Simulation summary

BaCrS2 (P4/nmm, tetragonal), (001) plane strained biaxially by +1.5% / GGA-PBEsol / out-of-plane strain normal to (001): -0.493 %
ZrVW (Imma) / GGA-PBEsol / density of states within about 0.2 eV of the Fermi energy: 1.168 states/eV per atom
ZnSiO3 (Amm2, orthorhombic) / GGA-PBEsol / ΔH_f: -2.2 eV per atom [experimental value: ZnSiO3 (phase not stated): formation enthalpy -1260 kJ/mol (298 K)]
MgCo6GaC2 (Fm-3m, cubic), FM / r2SCAN-L / density of states within about 0.2 eV of the Fermi energy: 0.613 states/eV per atom / spin polarization ratio near the Fermi energy: -40.48 % / maximum atom-resolved spin moment: 0.270 μB
KTlGe2H6 (Pm, monoclinic) / DFT-LDA / cell volume per atom: 15 A^3/atom
Cu6TaVTe8 (P-4m2, tetragonal) / AM05+U / electron effective mass: 1.78 mₑ
SnGeBi4Se8 (R3m, rhombohedral) / r²SCAN / absorption edge at α = 10 μm⁻¹: 1.288 eV / R at 589 nm: 41.17 % / 589 nm refractive index: 4.136 / extinction coefficient k at 589 nm: 1.321 / 193 nm refractive index: 0.889 / extinction coefficient k at 193 nm: 1.915
Ag3Sn (P63/mmc, hexagonal) / HSE (remark: doubtful: it includes the strain energy of another functional's geometry) / energy per atom referenced to the Pmmn structure: 4.36 meV atom⁻¹